Computed values

Q: What does DD-PBE0 on HSE06 geometries give for La on Hf's site next to Zr on Hf's site in monoclinic HfO2 (P21/c) (charge 0, spin 1/2, about C1 symmetry, nucleus: Hf with 7 O at 2.02 to 2.46 Å, 2.04 Å from the atom with the most spin) (remark: the isotropic part lacks core polarization)?
A: The isotropic hyperfine coupling constant of ¹⁷⁷Hf is -21.7 MHz and the dipolar ¹⁷⁷Hf hyperfine coupling constant T (A∥ = a_iso + 2T) is -0.93 MHz.